formula, system, functional, remark, ¹⁷O quadrupolar coupling constant C_Q [MHz], quadrupole asymmetry parameter η
amorphous Ga-Zn oxide (Ga:Zn = 2:1), "O atom (neighbours Ga at 1.84 Å (which has 4 O), Ga at 1.84 Å (4 O), Zn at 2.05 Å (4 O); 2.13 Å from the defect) at an O vacancy (charge +2; the missing O was bonded to 1 Ga and 2 Zn; nearest metals Ga at 1.9 Å, Zn at 2.9 Å, Ga at 2.9 Å, Zn at 3.0 Å and Zn at 3.1 Å)", DFT-r2SCAN, such values missed their lab check; a learned potential made the glass, 4.44, 0.81